DFT results

amorphous In-Ga oxide (In:Ga = 3:1), H atom (of a hydroxyl; nearest O at 0.989 and 1.89 Å; its O has Ga at 2.12 Å (which has 5 O), In at 2.23 Å (5 O), In at 2.25 Å (5 O)) at interstitial H (charge +1; as a hydroxyl; nearest metals In at 2.4 Å, Ga at 2.6 Å, In at 2.7 Å, In at 2.9 Å and Ga at 3.2 Å); LAK on r2SCAN geometries (remark: such values missed their lab check, which had only other elements; a learned potential made the glass); C_Q (e²qQ/h) of ²H 0.228 MHz; quadrupolar asymmetry 0.03